According to r²SCAN, (B, Gd)-codoped w-AlN with B on 8.33% and Gd on 8.33% of cation sites (no applied stress, one quasirandom Al<sub>40</sub>B<sub>4</sub>Gd<sub>4</sub>N<sub>48</sub> supercell, lowest-energy route found for polarity inversion of 48 f.u., path unconstrained) (remark: not checked against measurements) has a barrier height for polarization switching of 73.2 meV per formula unit.